Simulation summary

reaction CH₃C(CH₃)N* + O* → CH₃C(CH₂)N* + OH* on the W(110) surface by harmonic transition-state theory on optB88-vdW//rev-vdW-DF2 (remark: the same calculation in rev-vdW-DF2 missed its lab check on barriers) => log₁₀(k_1/s⁻¹), forward step, per site with θ = 1 for each adsorbed reactant, T = 200 °C -1.3, log₁₀(k_1/s⁻¹), forward step, per site with θ = 1 for each adsorbed reactant, T = 300 °C 1.1, log₁₀(k_1/s⁻¹), forward step, per site with θ = 1 for each adsorbed reactant, T = 400 °C 2.8, log10 of the reverse rate constant in s⁻¹ at 300 °C, per site at unit coverages 7.4
methylated a-SiO₂ (SiOCH model) with 2.8 Si-CH₃ and 1.4 OH per nm², tris(acetylacetonato)iridium adsorbed on a full inhibitor layer of (dimethylamino)trimethylsilane (bound by SiMe3(NMe2) + H* → SiC3H9* + C2H7N; 0.7 per nm²), 1.45 nm² supercell, gas pressure 10 Pa by transition-state theory on ωB97M-V//r2SCAN+rVV10 (remark: not checked against measurements; crowded by its periodic images; one patch of a glass that a learned potential made; the slab may have a lower form; with estimated vibrations) => log10 of the equilibrium site occupancy (fraction of sites) by the intact molecule at 250 °C, neglecting reactions -4.8
monoclinic ZrO2 in P21/c, Cl on O's site, charge +1, on the O site with 3 Zr at 2.05 to 2.16 Å, atom: O with 4 Zr at 2.05 to 2.29 Å, 4.4 Å from the defect by PBEsol ΔSCF on r2SCAN geometries (remark: such values missed their lab check) => O 1s core-level shift relative to the same site in the perfect crystal 0.54 eV, O 1s core-level shift with respect to the site-averaged pristine bulk value 0.76 eV
a-InGaZnO₄ at a low density of 5.24 g/cm³, O atom (bonded to 2 In and 1 Zn; 3.46 Å from the defect) at an O vacancy (charge +2; the missing O was bonded to 2 Ga and 1 Zn; nearest metals Zn at 2.3 Å, Ga at 2.5 Å, Ga at 2.7 Å, In at 3.3 Å and Ga at 3.8 Å) by LAK on r2SCAN geometries (remark: such values missed their lab check; a learned potential made the glass; includes a lasting rearrangement of the glass) => electric quadrupole coupling constant C_Q of the O-17 nucleus 3.45 MHz
fluorinated monoclinic HfO2(001), with 7.6 bridging F per nm², recoil ejection of F from the surface, kick along the outward normal to the F atom, which has 2 F-Hf bonds to the surface and is outermost, 1.06 nm² cell at 0 K by r2SCAN molecular dynamics (remark: not checked against measurements) => estimated final outward KE of ejected F following a recoil of 10.57 eV 2.42 eV
reaction Ru(PhEt)(chd)* → Ru(chd)* + PhEt* on Ru(0001) precovered with 7.5 NH per nm², 1.59 nm² cell, PhEt: ethylbenzene, chd: 1,3-cyclohexadiene by rev-vdW-DF2 (remark: this method missed its lab check on clean surfaces' barriers; the clean surface's value is doubtful; DFT didn't follow the whole path; it binds differently on the clean surface) => coverage-induced shift of the transition-state energy from its clean-surface value, both relative to the gas phase 1.03 eV
near-interfacial V_O defect with one Cl atom added, a-HfO₂ on a-In₃GaZn₂O₈, 0.1 Å deep in a-HfO₂, measured from interface 1 by HSE (remark: one site in one model; shallow levels aren't counted) => stable defect charge from VBM to CBM of amorphous In₃GaZn₂O₈ 1 e
amorphous gallium-zinc oxide (1:5 Ga:Zn), Zn atom (bonded to 4 O; 3.79 Å from the defect) at an O vacancy (charge 0; the missing O was bonded to 4 Zn; nearest metals Zn at 1.4 Å, Zn at 1.9 Å, Zn at 1.9 Å, Ga at 3.3 Å and Zn at 3.5 Å) by LAK on r2SCAN geometries (remark: such values missed their lab check; a learned potential made the glass) => ⁶⁷Zn quadrupole coupling C_Q (eQV_zz/h) -36.5 MHz
the gas-phase reaction Cu(iPr-amd)2 → Cu(iPr-amd) + iPr-amd, iPr-amd: N,N'-diisopropylacetamidinato by a collision-limit estimate on PBE0-D3(BJ) (remark: not checked against measurements) => upper limit of log10 k∞ (k∞ in s⁻¹) at 200 °C -9.1, upper limit of log10 k∞ (k∞ in s⁻¹) at 300 °C -3.8, upper limit of log10 k∞ (k∞ in s⁻¹) at 400 °C 0.0
H-terminated Si(110) (except at the reaction site), reaction SiF4(g) → SiF3* + F* (dissociative adsorption) at two bonded surface atoms (bare Si and bare Si), 1.25 nm² surface cell by HSE06-D3(BJ)//r2SCAN+rVV10 with a ωB97M-V cluster correction (remark: not checked against measurements) => energy change on reactant adsorption (adsorbed minus separated) -0.28 eV, product energy relative to the isolated reactants -1.92 eV
atomic H coadsorbed with 10.7 preadsorbed Si atoms per nm² on Mo(110), 1.12 nm² surface supercell by rev-vdW-DF2 => q_ads (Bader) -0.61 e, ΔWF on adsorption -0.06 eV, highest harmonic vibrational frequency of the adsorbate 2075 cm⁻¹
the reaction CH3C* → CH2C* + H* on Si-terminated C49-TiSi2(021) (axes a < c < b) by r2SCAN+rVV10//rev-vdW-DF2 (remark: not checked against measurements) => reaction energy relative to isolated adsorbed species, without coadsorbate interactions 0.33 eV
reaction CoCp(CO)2* → Co(cyclo[CCHCHCHCH])(CO)2* + H* on Al/Co-terminated CoAl(110) by optB88-vdW//rev-vdW-DF2 (remark: this method puts whole depositions too far uphill; the program warned about an electronic state) => reaction energy relative to isolated adsorbed species, without coadsorbate interactions -0.24 eV
amorphous indium gallium zinc oxide with an atomic ratio of In:Ga:Zn = 4:1:1, O atom (bonded to 3 In; to 4 In without the defect; 2.56 Å from the defect) at an O vacancy holding one H (charge -1; as H on metal; the missing O was bonded to 3 In and 1 Ga; nearest metals In at 2.2 Å, In at 2.2 Å, Ga at 2.6 Å, In at 2.9 Å and In at 3.0 Å) by LAK on r2SCAN geometries (remark: such values missed their lab check; a learned potential made the glass; metals trap two of the electrons, and in HSE06 such forms are almost never as stable as charge +1; includes a lasting rearrangement of the glass) => electric quadrupole coupling constant C_Q of the O-17 nucleus 3.31 MHz
zinc blende indium phosphide in F4̄3m, cubic, molybdenum at an interstitial site (Moᵢ), best-case growth conditions for incorporation, μ_Mo = -0.74 eV with the elemental standard state as zero by r2SCAN+rVV10 with HSE06 band edges (remark: a lower state may be missing; an unsure finite-size correction; not checked against measurements) => formation energy (charge +4, Fermi level at VBM) 2.90 eV, formation energy (charge +3, Fermi level at VBM) 2.52 eV
MeNH2 adsorbed on bare α-Al2O3(0001), coverage 0.73 × 10¹⁴ cm⁻², molecular state by r2SCAN+rVV10 => shortest bond from adsorbate N to surface Al 1.96 angstrom, largest change in C–N bond distance upon adsorption 0.024 angstrom, largest change in C–H bond distance upon adsorption -0.010 angstrom, largest change in N–H bond distance upon adsorption 0.005 angstrom